{"compound": "HfSiO₄", "space_group": "I4₁/amd, no. 141", "system": "nitrogen in an interstitial position (Nᵢ)", "method": "DD-RSH-CAM", "remark": "a lower state may be missing; this method missed its lab check", "acceptor ionization energy (−1/0) [eV]": 4.33, "acceptor level (−1/0) below E_c [eV]": 4.56, "transition level (−3/−1) above E_v [eV]": 6.11, "transition level (−3/−1) below E_c [eV]": 2.78}
{"compound": "Mg3CdTe4", "space_group": "P-43m", "system": "Ge on Mg's site, an ordered alloy", "method": "hybrid DFT (HSE06)", "remark": "spin-orbit coupling matters here, and is left out; the host's gap may be too narrow", "double donor level (+1/+2) above E_v [eV]": 0.76, "double donor level (+1/+2) below E_c [eV]": 2.00, "donor level (0/+1) above E_v [eV]": 1.10, "donor ionization energy (0/+1) [eV]": 1.66}
{"compound": "ordered Sc₀.₁₂₅Al₀.₈₇₅N", "space_group": "Cm, no. 8", "system": "cadmium substituting for aluminum (Cd_Al), ordered compound, not a random alloy, Wyckoff site 2a, 4 × N at d_avg = 1.91 Å", "method": "hybrid DFT (HSE06)", "remark": "the host's gap may be too narrow; not checked against measurements", "acceptor ionization energy (−1/0) [eV]": 0.92, "acceptor level (−1/0) below E_c [eV]": 4.43}
{"compound": "α-Al₂O₃", "system": "complex of a vacancy on the aluminum sublattice and chlorine substituting for oxygen (V_Al–Cl_O), most stable geometry for each charge state", "method": "DFT (r2SCAN)", "remark": "not checked against measurements", "double acceptor level (−2/−1) above E_v [eV]": 1.42, "∂(ε(-1/-2) − E_VBM)/∂P [meV/GPa]": 13, "∂(E_CBM − ε(-1/-2))/∂P [meV/GPa]": 37}
{"compound": "monoclinic HfO₂", "space_group": "P2₁/c, no. 14", "system": "complex of tin substituting for hafnium and lutetium substituting for hafnium (Sn_Hf–Lu_Hf), most stable geometry for each charge state", "method": "HSEsol", "remark": "not checked against measurements", "acceptor ionization energy (−1/0) [eV]": 0.53, "∂(ε(0/-1) − E_VBM)/∂P [meV/GPa]": 0, "∂(E_CBM − ε(0/-1))/∂P [meV/GPa]": 11}
{"compound": "YAl₃N₄", "space_group": "Cm, no. 8", "system": "palladium substituting for yttrium (Pd_Y), ordered phase of the alloy", "method": "hybrid DFT (HSE06)", "remark": "less sure for a partly filled d or f shell; the host's gap may be too narrow", "transition level (+1/+3) above E_v [eV]": 0.48, "transition level (+1/+3) below E_c [eV]": 3.25, "donor level (0/+1) above E_v [eV]": 1.18, "donor ionization energy (0/+1) [eV]": 2.55, "acceptor ionization energy (−1/0) [eV]": 1.81, "acceptor level (−1/0) below E_c [eV]": 1.92}
{"compound": "4H-SiC", "space_group": "P63mc", "system": "Be on Si's site next to vanadium (V, which isn't a vacancy) on Si's site, in its lowest form at each charge", "method": "hybrid DFT (HSE06)", "remark": "not checked against measurements", "double acceptor level (−2/−1) above E_v [eV]": 1.98, "∂(ε(-1/-2) − E_VBM)/∂P [meV/GPa]": 13, "∂(E_CBM − ε(-1/-2))/∂P [meV/GPa]": -11}
{"compound": "cristobalite-like GeSe2", "space_group": "I-42d", "system": "Cu on Ge's site", "method": "r2SCAN+rVV10 with HSE06 band edges", "remark": "less sure for a partly filled d or f shell; this method missed its lab check", "acceptor ionization energy (−1/0) [eV]": 0.78, "acceptor level (−1/0) below E_c [eV]": 1.59, "double acceptor level (−2/−1) above E_v [eV]": 1.29, "double acceptor level (−2/−1) below E_c [eV]": 1.09}
{"compound": "Aurivillius-phase SrBi₂Ta₂O₉", "space_group": "Cmc2₁, no. 36", "system": "manganese in an interstitial position (Mnᵢ)", "method": "hybrid DFT (HSE06)", "remark": "a lower state may be missing; less sure for a partly filled d or f shell; a charge may not be stable; the host's gap is unsure; this method missed its lab check", "triple donor level (+2/+3) above E_v [eV]": 2.88, "triple donor level (+2/+3) below E_c [eV]": 0.88, "double donor level (+1/+2) above E_v [eV]": 3.02, "double donor level (+1/+2) below E_c [eV]": 0.73}
{"compound": "double Cl substitution at adjacent upper and lower Se sites of an isolated 2H-WSe₂ monolayer", "method": "rev-vdW-DF2", "remark": "such values missed their lab check", "double donor level (+1/+2) above E_v [eV]": 0.12, "double donor level (+1/+2) below E_c [eV]": 1.48, "ε(+2/+1) vs. vacuum [eV]": -5.19, "donor level (0/+1) above E_v [eV]": 0.40, "donor ionization energy (0/+1) [eV]": 1.20, "ε(+1/0) vs. vacuum [eV]": -4.92}
{"compound": "rutile TiO₂", "space_group": "P4₂/mnm, no. 136", "system": "mercury substituting for titanium (Hg_Ti), total magnetization (μB): 1 for q = +1, 0 for q = 0", "method": "hybrid DFT (HSE06)", "remark": "one charge is never the lowest (negative U); depends on the cell's size", "donor level (0/+1) above E_v [eV]": 0.88, "donor ionization energy (0/+1) [eV]": 2.54}
{"compound": "monoclinic As₂Se₃", "system": "palladium substituting for arsenic (Pd_As), occupying 4e with 3 Se neighbours at an average 2.42 Å", "method": "r2SCAN+rVV10 with HSE06 band edges", "remark": "less sure for a partly filled d or f shell", "donor level (0/+1) above E_v [eV]": 0.38, "donor ionization energy (0/+1) [eV]": 1.62, "acceptor ionization energy (−1/0) [eV]": 1.06, "acceptor level (−1/0) below E_c [eV]": 0.93, "transition level (−3/−1) above E_v [eV]": 1.69, "transition level (−3/−1) below E_c [eV]": 0.31}
{"compound": "diamond cubic Si", "space_group": "Fd3̄m, no. 227", "system": "iridium substitutional (Ir_Si), total magnetization (μB): 0 for q = +1, 1 for q = 0", "method": "DFT (r2SCAN)", "remark": "this method missed its lab check", "donor level (0/+1) above E_v [eV]": 0.44, "donor ionization energy (0/+1) [eV]": 0.34, "experiment": "Si (Fd-3m): defect level below the conduction band 0.62 eV (for Ir, donor, substitutional, DLTS)"}
{"compound": "zeta-Nb₂O₅", "system": "potassium substituting for niobium (K_Nb)", "method": "r2SCAN with HSE06 band edges", "remark": "the host's gap is unsure; the carriers probably lie mostly on the host's atoms", "transition level (+3/+4) above E_v [eV]": 1.30, "transition level (+3/+4) below E_c [eV]": 2.76, "transition level (0/+3) above E_v [eV]": 1.49, "transition level (0/+3) below E_c [eV]": 2.57, "acceptor ionization energy (−1/0) [eV]": 1.65, "acceptor level (−1/0) below E_c [eV]": 2.42}
{"compound": "alpha-quartz SiO2", "space_group": "P3221", "system": "S on O's site next to interstitial H, in its lowest form at each charge", "method": "DFT (r2SCAN)", "remark": "not checked against measurements", "transition level (−1/+1) above E_v [eV]": 4.12, "∂(ε(+1/-1) − E_VBM)/∂P [meV/GPa]": 56, "∂(E_CBM − ε(+1/-1))/∂P [meV/GPa]": 37}
{"compound": "zinc-blende GaAs", "space_group": "F4̄3m, no. 216", "system": "complex of selenium substituting for arsenic and copper substituting for gallium (Se_As–Cu_Ga), most stable geometry for each charge state", "method": "hybrid DFT (HSE06)", "acceptor ionization energy (−1/0) [eV]": 0.24, "∂(ε(0/-1) − E_VBM)/∂P [meV/GPa]": -2, "∂(E_CBM − ε(0/-1))/∂P [meV/GPa]": 119}
{"compound": "cubic Dy₂O₃", "system": "selenium substituting for oxygen (Se_O)", "method": "r2SCAN with HSE06 band edges", "remark": "an unsure finite-size correction; the host's gap may be too narrow; 4f levels left out", "transition level (+2/+4) above E_v [eV]": 1.17, "transition level (+2/+4) below E_c [eV]": 4.28}
{"compound": "ordered Mg₀.₁₂₅Zn₀.₈₇₅Se", "space_group": "F4̄3m, no. 216", "system": "platinum substituting for zinc (Pt_Zn), ordered alloy, Wyckoff position 4b, coordinated by 4 Se at an average distance of 2.47 Å", "method": "G₀W₀@r2SCAN + r2SCAN relaxation energies", "remark": "spin-orbit coupling matters here, and is left out; less sure for a partly filled d or f shell; a charge may not be stable; the host's gap may be too narrow; not converged with the cell's size; not checked against measurements", "double acceptor level (−2/−1) above E_v [eV]": 2.46}
{"compound": "ordered In₀.₂₅Al₀.₇₅P", "space_group": "P4̄3m, no. 215", "system": "platinum substituting for indium (Pt_In), ordered phase of the alloy", "method": "r2SCAN with HSE06 band edges", "remark": "spin-orbit coupling matters here, and is left out; less sure for a partly filled d or f shell; the host's gap may be too narrow", "donor level (0/+1) above E_v [eV]": 0.66, "donor ionization energy (0/+1) [eV]": 1.75, "acceptor ionization energy (−1/0) [eV]": 1.42, "acceptor level (−1/0) below E_c [eV]": 0.99, "double acceptor level (−2/−1) above E_v [eV]": 1.94, "double acceptor level (−2/−1) below E_c [eV]": 0.46}
{"compound": "rock-salt PbSe", "system": "platinum substituting for lead (Pt_Pb)", "method": "r2SCAN+rVV10 with HSE06 band edges", "remark": "spin-orbit coupling matters here, and is left out; less sure for a partly filled d or f shell; a charge may not be stable; a lower state may be missing; this method missed its lab check", "transition level (0/+2) above E_v [eV]": 0.20, "transition level (0/+2) below E_c [eV]": 0.52}
{"compound": "wurtzite ZnO", "system": "silver substituting for zinc (Ag_Zn), most stable geometry for each charge state", "method": "DD-r2SCAN", "remark": "not checked against measurements", "acceptor ionization energy (−1/0) [eV]": 1.54, "∂(ε(0/-1) − E_VBM)/∂P [meV/GPa]": 2, "∂(E_CBM − ε(0/-1))/∂P [meV/GPa]": 14, "experiment": "ZnO (P63mc): defect level above the valence band 0.2 eV (for Ag, acceptor, photoluminescence)"}
{"compound": "cubic Sc₂O₃", "system": "gold in an interstitial position (Auᵢ)", "method": "DD-RSH-CAM", "remark": "a lower state may be missing; spin-orbit coupling matters here, and is left out; less sure for a partly filled d or f shell; a charge may not be stable; the host's gap may be too wide; this method missed its lab check", "transition level (+3/+4) above E_v [eV]": 1.23, "transition level (+3/+4) below E_c [eV]": 6.05}
{"compound": "ordered AlSb₀.₅As₀.₅", "space_group": "P4̄m2, no. 115", "system": "tellurium substituting for antimony (Te_Sb), ordered phase of the alloy", "method": "r2SCAN+rVV10 with HSE06 band edges + a hydrogenic model with r2SCAN's band mass", "remark": "spin-orbit coupling matters here, and is left out; this method missed its lab check", "donor level (0/+1) above E_v [eV]": 1.31, "donor ionization energy (0/+1) [eV]": 0.02}
{"compound": "Bi₃SbTe₆", "space_group": "R3̄m, no. 166", "system": "arsenic in an interstitial position (Asᵢ), ordered phase of the alloy", "method": "hybrid DFT (HSE06)", "remark": "a lower state may be missing; spin-orbit coupling matters here, and is left out; this method missed its lab check", "transition level (+1/+3) above E_v [eV]": 0.43, "transition level (+1/+3) below E_c [eV]": 0.29, "transition level (−1/+1) above E_v [eV]": 0.44, "transition level (−1/+1) below E_c [eV]": 0.28}